Computed values

| crystal | space group | system | method | calculated band gap Eg [eV] | experiment |
|---|---|---|---|---|---|
| As1 Be2 Ca1 P1 | I4mm | on the lattice of SrBe2PAs | HSEsol | 1.31 | - |
| vanadium aluminum carbide MAX phase | P63/mmc | -3% uniaxial strain along [11-20] | optB88-vdW | 0.00 | unstrained V2AlC (MAX phase, P63/mmc): band gap = 0 eV (a metal, no gap) |
| D019 Fe3Ga | - | +0.8% biaxial strain in the (10-10) plane | GGA-PBEsol | 0.00 | - |
| YAl3N4 | Pmm2 | - | HSE | 3.10 | - |